First-principles data

amorphous SiO₂ with a surface OH concentration of 4.1 × 10¹⁴ cm⁻², etch step (*O)SiF3 + HF(g) → *OH + SiF4(g) (HF breaking the last Si-O back bond; once the site has reacted with 1 HF), at a site where one Si atom starts bonded to F at 1.56, F at 1.57, F at 1.57, O at 1.59 Å, 1.45 nm² cell; r2SCAN+rVV10 (remark: one patch of a glass that a learned potential made; one site of one small amorphous model; the saddle covers only part of the step; the surface is metastable, as it has a lower form); Bader charge of the reacting O atom at the transition state: -1.59 e; Bader charge of the reacting Si atom at the transition state: 3.39 e; Bader charge of the reacting F atom at the transition state: -0.79 e; Bader charge of the reacting H atom at the transition state: 0.69 e